Hf2GeSiO8 in No. 82 by SevenNet-l3i5+D3(BJ) (machine-learned potential) → second-order elastic constant C44 77.84 GPa, highest phonon frequency at q = 0 for the cell used in the calculation 828.7 cm^-1, polycrystalline Poisson's ratio ν (Hill average) 0.325, polycrystalline longitudinal elastic wave velocity vl 6.684 km/s, aggregate shear-wave velocity VS 3.404 km/s, elastic Debye temperature θD 526.0 K
Bi3SbTe6 in No. 8, ultrathin sheet, 2-layer slab by PBE+D3(BJ) → calculated band-gap energy 0.50 eV
AgRbF3 in No. 221, neutral missing Rb atom, 35-atom simulation cell, with respect to the elemental phases by LDA → defect formation enthalpy ΔHf 4.73 eV
Ga2SeS in No. 156, ultrathin sheet, 4-layer slab by PBE+D3(BJ) → cleavage energy Ecl 0.32 J m-2
LiC in No. 71, (1 0 0) slab, d_slab = 5.4 Å by HSE06@PBE → calculated lowest direct bandgap 4.641 eV
Ta3MnLiNaO8 in No. 160 by PBEsol (remark: doubtful: the gap is so narrow that the bands may be crossed or inverted) → calculated band-gap energy 0.10 eV
BN in Fm-3m by PBE → lattice parameter a 3.503 angstrom, ρ 3.834 g/cm^3, mean distance to the closest neighbouring atom 1.752 angstrom, avg. distance from N to its 6 NNs 1.752 angstrom [experiment: BN (cubic (c-BN), F-43m): density 3.49 g/cm³]
Sr3BaLi2Na2H12 in No. 115 by SevenNet-l3i5 (machine-learned potential) → formation energy from the elements -0.37 eV/atom